PBEsol gives a neutral Li interstitial defect in Fr2GeAs2 (space group C2/c) (supercell size: 30 atoms, reference: pure elements) a ΔEf of 0.24 eV.

r²SCAN gives a neutral W vacancy in Pt2WTiSi4 (space group P4/mmm) (supercell size: 32 atoms, reference: pure elements) a ΔEf of 0.90 eV.

LDA gives a neutral In vacancy (site 3 of 3) in AlIn3N3As (space group Pm) (supercell size: 32 atoms, reference: pure elements) (remark: doubtful: it includes the strain energy of another functional's geometry) a ΔEf of 1.97 eV.

PBEsol gives a neutral Ta-on-Mo antisite defect (site 5 of 5) in Mo14WTa (space group P4/mmm) (supercell size: 32 atoms, reference: pure elements) a ΔEf of -0.41 eV.

HSE06 gives a neutral Ta vacancy in TaCaGe (space group P4/nmm) (supercell size: 24 atoms, reference: pure elements) (remark: doubtful: it includes the strain energy of another functional's geometry) a ΔEf of 2.95 eV.

PET-OMat-S (machine-learned potential) predicts that a neutral Sb vacancy (site 1 of 7) in InAl6Sb7 (space group R3m) (42-atom cell, from the pure elements) has a ΔEf of 3.26 eV.

MACE-MPA-0 (machine-learned potential) gives a neutral Ru vacancy (next to 6 Hf and 6 Ru) in HfWRuC (space group P-6m2) (32-atom cell, from the pure elements) a ΔEf of 1.47 eV.

rev-vdW-DF2 predicts that a neutral Te-on-Se antisite defect in SnCdSeTe (space group R3m) (supercell size: 28 atoms, reference: pure elements) has a ΔEf of 0.11 eV.

PET-OMat-S (machine-learned potential) gives a neutral Au vacancy in Sr2AuBi (space group P4/mmm) (32-atom cell, from the pure elements) a ΔEf of 1.06 eV.

PBEsol predicts that a neutral Pd-on-Bi antisite in SrPd4Bi2 (space group I4/mcm) (28-atom cell, from the pure elements) (remark: doubtful) has a ΔEf of 1.11 eV.

vdW-DF3-opt1 gives a neutral Cd-on-Zn antisite in CdZnIn4O8 (space group R3m) (56-atom cell, from the pure elements) (remark: doubtful: it includes the strain energy of another functional's geometry) a ΔEf of 0.74 eV.

HSE06 predicts that a neutral Ge-on-Si antisite in Zr4GeSi (space group P4/mcc) (24-atom cell, from the pure elements) (remark: doubtful: it includes the strain energy of another functional's geometry) has a ΔEf of 0.09 eV.